compound & space group & case & functional & remark & result \\
\hline
gas-phase reaction BH2(OMe) → BH3 + HCHO & - & - & ωB97M-V//PBE0-D3(BJ) & not checked against measurements & reaction enthalpy change, ΔH$_{rxn}$ (298 K) 241.4 kJ/mol; reaction free energy at 298 K and 1 bar 200 kJ/mol; reaction free energy at 500 K and 1 bar 171 kJ/mol; reaction free energy at 700 K and 1 bar 143 kJ/mol \\
wurtzite gallium mononitride & - & selenium at the nitrogen position (SeN), q = +1, defect density 1×10²⁰ cm⁻³, without phonon-carrier scattering, orientational average & r2SCAN + T-matrix and Boltzmann transport & this method missed its lab check on dopants that give free carriers; the defect's scattering is probably a little low & phonon thermal conductivity at 300 K with mean free paths limited to 20 nm by boundary scattering 16.1 W/(m K); phonon thermal conductivity at 300 K with mean free paths limited to 100 nm by boundary scattering 35.6 W/(m K); phonon thermal conductivity at 300 K with mean free paths limited to 1000 nm by boundary scattering 68.8 W/(m K) \\
elemental silicon-I & - & interstitial carbon paired with carbon at a substitutional site (C$_{\mathrm{i}}$–C$_{\mathrm{Si}}$), charge -1, spin 1/2, about C2v symmetry, nucleus: Si with 4 Si at 2.34 to 2.36 Å, 3.43 Å from the atom with the most spin, mean of 4 alike & PBEsol on HSE06 geometries & the isotropic part lacks core polarization & Fermi-contact hyperfine coupling a for silicon-29 -27.9 MHz; ²⁹Si dipolar hyperfine coupling T (A∥ = a$_{iso}$ + 2T) -3.30 MHz \\
gas-phase protolysis Ni(CH2CHCH2)Cp + N2H4 → Ni(NH2NH)Cp + CH3CHCH2 & - & - & ωB97X-D3(BJ) & - & Ni-N bond length in the first product (bond formed by the reaction) 1.85 Å; Ni–N Mayer bond order in the first product (new bond) 1.48; charge on Ni in the first product from Hirshfeld population analysis 0.10 e; distance between the newly bonded H and C atoms in the second product 1.10 Å; BO_Mayer(H–C) of the new bond in product 2 0.96 \\
a-Si$_3$N$_4$ slab terminated by NH$_2$ (4.3 nm⁻²) and NH (4.3 nm⁻²) & - & reaction N-H* + Ru(C6H6)(chd) → N-Ru(C6H6)(chd·H)* (Ru(C6H6)(chd) = (benzene)(1,3-cyclohexadiene)ruthenium) at a full inhibitor layer of acetylacetone (enol) (bound by Hacac + NH2* → C5H7O2* + NH3; 3.4 per nm²), less one molecule per cell,, 1.16 nm² periodic slab, gas held at 10 Pa & transition-state theory on r2SCAN+rVV10 & not checked against measurements; a spectator ligand has slipped on or left its metal; an unconfirmed saddle; its edge-sharing tetrahedra may be unusually reactive; one patch of a glass that a learned potential made; the slab has a lower form; with estimated vibrations & base-10 logarithm of the Arrhenius A factor for reaction from the adsorbed precursor state in s⁻¹ at 250 °C 13.3; log10(k/s⁻¹) from the adsorbed state at 250 °C -11.0 \\
CHNH(ads) → HCN(ads) + H(ads) on Si-terminated tetragonal MoSi$_2$(112) & - & - & r2SCAN+rVV10//rev-vdW-DF2 & the same calculation in rev-vdW-DF2 missed its lab check & intrinsic activation energy of the surface step, from the adsorbed reactant 1.09 eV \\
electron-attachment-induced fragmentation of vapor-phase WCl(OH) into W(OH)⁻ and neutral Cl & - & - & B2GP-PLYP-D3(BJ)//ωB97X-D3(BJ) & not checked against measurements; a ground state's spin is unsure & 0 K thermochemical threshold energy 4.17 eV \\
SiClI3 adsorbed on Si-terminated TiSi(210) (axes b < c < a) & - & - & optB88-vdW//rev-vdW-DF2 & the same calculation in rev-vdW-DF2 missed its lab check; an adsorbate has partly split; some starts fell apart, so it may be short-lived & adsorption energy ΔE$_{ads}$ (exothermic negative) -2.46 eV; formation energy referenced to gas-phase HCl, SiH$_4$, HI and H$_2$ -5.29 eV \\
Zn2SnO4 & P4122 & Bi on Zn's site, on the 4c site with 4 O neighbours at a mean 1.99 Å & HSE06 & - & photoluminescence linewidth at 300 K for recombination of a conduction-band electron with the defect in charge state +2 0.59 eV \\
zinc-blende InAs & F-43m & P on In's site, charge +2, no free-carrier scattering, 1e20 defects/cm³, 300 K, relaxation-time approximation & PBEsol (partly with r2SCAN force constants) + T-matrix and Boltzmann transport & the same calculation in r2SCAN missed its lab check on dopants that give free carriers; the defect's scattering is probably a little low; the host's gap nearly or wholly closes in this functional & phonon frequency at 50% cumulative lattice thermal conductivity 0.87 THz; mean free path below which phonons carry 50% of the heat 390 nm \\
the reaction cyclo[C(C(CH2)(CH3))CHCHC(CH3)CHCH]* + O* → cyclo[C(C(CH)(CH3))CHCHC(CH3)CHCH]* + OH* on Ru(0001) & - & - & rev-vdW-DF2 & not checked against measurements & energy of reaction with all species adsorbed separately 0.52 eV \\
In-Ga-Zn oxide (amorphous, 4:1:1 metal atomic ratio) & - & O atom (bonded to 3 In; 3.18 Å from the defect) at an O vacancy (charge +2; the missing O was bonded to 3 In and 1 Zn; nearest metals Zn at 2.1 Å, In at 2.4 Å, In at 2.7 Å, In at 2.8 Å and Ga at 3.2 Å) & HSE06 on r2SCAN geometries & such values missed their lab check; a learned potential made the glass; includes a lasting rearrangement of the glass & ¹⁷O C_Q 6.24 MHz \\